{"formula": "MoTc₄Si₃", "sg": "C2/m", "xc": "DFT-r2SCAN", "bulk modulus [GPa]": 275}
{"formula": "SiO(SeO₃)", "sg": "Pnma", "case": "gap: G0W0", "xc": "G0W0 from r²SCAN", "computed smallest direct gap from G₀W₀, neglecting the electron–hole interaction [eV]": 7.36}